When Co3Cr (Pm-3m) is calculated with PBEsol+DMFT, the maximum long-time d-shell magnetic moment in the paramagnetic phase is 0.566 μB, the highest instantaneous on-site magnetic moment of the d electrons is 2.109 μB and the quasiparticle mass renormalisation is 1.575. When CoLaSiP (P4/nmm) (constrained to the LaIrSiP lattice) is calculated with PBEsol+DMFT, the maximum long-time d-shell magnetic moment in the paramagnetic phase is 0.290 μB, the highest instantaneous on-site magnetic moment of the d electrons is 1.391 μB and the quasiparticle mass renormalisation is 1.395.